Simulation summary

[one-shot HSE06 on r2SCAN+rVV10 orbitals and geometries] freestanding (101)-oriented tetragonal Hf₀.₅Zr₀.₅O₂ (P42/nmc) thin film with a thickness of 6 cation layers, indexed on a 3.6 × 3.6 × 5.2 Å cell, Hf and Zr in alternate planes, 1×2 cell, bare, doped with 2 Y for Hf and 1 O vacancy per 90 Å² cell, dopants in the second cation layer at the face with the lower vacuum level before doping (remark: the same calculation in r2SCAN+rVV10 missed its lab check): yttrium segregation energy with respect to the slab center (negative values favor segregation) = -0.498 eV per Y
[PBEsol on r2SCAN+rVV10 geometries] free-standing (100) slab of polar orthorhombic (Pca21) ZrO₂ with 6 cation layers, P ∥ c, bare 1×2 slab cell, 1 Y-for-Zr substitution(s) and 1 H interstitial(s) per 51 Å², dopants in the cation layer just below the surface (remark: the same calculation in r2SCAN+rVV10 missed its lab check; the doped film is only metastable; includes a move of the H to the surface; the doped film is only metastable with the dopants in the middle): yttrium segregation energy with respect to the slab center (negative values favor segregation) = -0.970 eV per Y